{"compound": "trigonal AlGe2Hf3LaO18Sr5(11-20)", "space_group": "P3, #143", "method": "HSE06, as a correction to r²SCAN", "E_vac − EC (HSE06) [eV]": 1.00, "HSE06 ionisation potential (IP) [eV]": 7.41}
{"compound": "RbNa2LiSc4O8", "space_group": "R-3m", "system": "(0001) surface", "method": "HSE06, as a correction to r²SCAN", "E_vac − EC (HSE06) [eV]": -3.54, "ionisation energy (IE) of the most stable crystal face calculated with HSE06 [eV]": 1.57}
{"compound": "RbLiO", "space_group": "I41/acd", "system": "(001) surface", "method": "HSE06, as a correction to r²SCAN", "E_vac − EC (HSE06) [eV]": -1.55, "ionisation energy (IE) of the most stable crystal face calculated with HSE06 [eV]": 2.19}
{"compound": "monoclinic KLiO(101)", "space_group": "C2/m, #12", "method": "HSE06, as a correction to r²SCAN", "remark": "a learned potential puts a cut that couldn't be used 0.13 J/m² lower", "E_vac − EC (HSE06) [eV]": -0.20, "ionisation energy (IE) of the most stable crystal face calculated with HSE06 [eV]": 3.44}
{"compound": "monoclinic HfLuO6Ta(001)", "space_group": "P21/c, #14", "method": "HSE06, as a correction to r²SCAN", "E_vac − EC (HSE06) [eV]": 2.28, "HSE06 ionisation potential (IP) [eV]": 8.37}
{"compound": "triclinic barium pyrovanadate(010)", "space_group": "P-1, #2", "method": "HSE06, as a correction to r²SCAN", "E_vac − EC (HSE06) [eV]": 2.63, "HSE06 ionisation potential (IP) [eV]": 7.88}
{"compound": "monoclinic Ba2N2O2W(001)", "space_group": "C2/m, #12", "method": "HSE06, with the vacuum from r²SCAN", "E_vac − EC (HSE06) [eV]": 1.44, "ionisation energy (IE) of the most stable crystal face calculated with HSE06 [eV]": 5.11}
{"compound": "orthorhombic lanthanum lutetium oxide(100)", "method": "HSE06, as a correction to r²SCAN", "E_vac − EC (HSE06) [eV]": 0.11, "HSE06 ionisation potential (IP) [eV]": 6.48}